According to DFT (r2SCAN), an O atom (bonded to 2 Ga and 1 Zn; 2.81 Å from the defect) at interstitial H (charge -1; as a hydroxyl; nearest metals Ga at 2.3 Å, Zn at 2.4 Å, Zn at 2.7 Å, Ga at 2.8 Å and In at 2.9 Å) in low-density non-crystalline InGaZnO4 (mass density 5.53 g/cm³) (remark: not checked against measurements; a learned potential made the glass; metals trap two of the electrons, and in HSE06 such forms are almost never as stable as charge +1; without the cell's charged background, about 0.2 eV higher per unit of positive charge; with the core hole its sign may differ) has an O 1s BE shift (initial state only) vs. mean O BE of the defect-free film of 0.32 eV and an initial-state contribution to the O 1s binding energy shift, referenced to the same atom with no defect present of 0.00 eV.